DFT results

When LaTiC (space group Pmmn) is calculated with r2SCAN (remark: doubtful), the Drude plasma energy (mean over directions) is 2.961 eV.

When Ba2SnPbO6 (space group C2/m) is calculated with HSE06, the volume is 14.7 Å³/atom.